{"compound": "MoRu2Si", "space_group": "P4/mmm", "method": "BEEF-vdW", "ΔHf [eV per atom]": -0.36}
{"compound": "rhombohedral MgB", "space_group": "R-3m", "method": "r2SCAN", "ρ(300 K) [μΩ·cm]": 5.8}
{"compound": "tetragonal Zr2Cd3", "space_group": "P4/nmm", "method": "HSE12s", "theoretical bandgap [eV]": 0.00}
{"compound": "monoclinic KAgZn3O4", "space_group": "Cm", "system": "+2.4% (010) biaxial strain, out-of-plane dimension fixed", "method": "rev-vdW-DF2", "theoretical direct band gap [eV]": 0.184}
{"compound": "tetragonal ordered Hf0.5Zr0.5RuP", "space_group": "P-4m2", "method": "PET-OMAD-S (machine-learned potential)", "volume per atom [Å³ per atom]": 17.2}
{"compound": "monoclinic PbZn3SSe3", "space_group": "Cm", "method": "HSE06", "ΔHf [eV per atom]": -0.71}
{"compound": "orthorhombic ordered Ga0.5Al0.5P0.75Sb0.25", "space_group": "Amm2", "method": "DD-PBE0", "theoretical bandgap [eV]": 0.76}
{"compound": "Au3NbTe4", "space_group": "P-43m", "system": "-3% biaxial strain in the (110) plane, other dimensions held", "method": "LDA", "theoretical direct band gap [eV]": 1.223}
{"compound": "tetragonal CaAl2S4", "space_group": "P-42m", "method": "PBEsol", "min. optical phonon freq. at Γ (imag. as negative) [1/cm]": 93.53, "one-third of the trace of the high-frequency dielectric tensor": 4.358, "static refractive index n(0) averaged over directions": 2.088, "double refraction (ne − no)": -0.069}
{"compound": "monoclinic AgP2", "space_group": "P2_1/c", "system": "under biaxial strain of -1% in the (100) plane", "method": "r2SCAN", "strain-induced change in total energy [meV per atom]": 1.646, "average in-plane normal stress (+ tensile, − compressive) [GPa]": -1.409}
{"compound": "monoclinic InGa2PAs2", "space_group": "Cm", "method": "PET-OMat-S (machine-learned potential)", "volume per atom [Å³ per atom]": 24.6}
{"compound": "monoclinic Hf2ZrSSe5", "space_group": "Cm", "method": "r2SCAN+D3(BJ)", "volume per atom [Å³ per atom]": 24.9}